First-principles data

Task: estimate the r²SCAN+rVV10 result for WF₆ adsorbed on the clean β-Si₃N₄(10-10) surface (molecular adsorption, coverage 0.76 nm⁻²) (remark: the gap nearly closes, so it's sensitive to the cell and method; at best metastable, as a reacted form is lower in r2SCAN+rVV10; a bond of the surface opens).
Answer: shortest bond from adsorbate F to surface Si 1.71 Å and largest change in W-F bond length on adsorption 0.298 Å